Calculated properties

formula, space group, case, method, HSE06 donor ionization energy [eV], HSE06 defect acceptor level above the VBM [eV], HSE06 energy separation between the deepest defect level and the nearest band edge [eV]
rhombohedral As2STe2, R-3m, germanium substituting for arsenic (GeAs), the study of a defect in HSE06 (with r2SCAN+rVV10's lattice and size correction), 0.57, 0.43, 0.43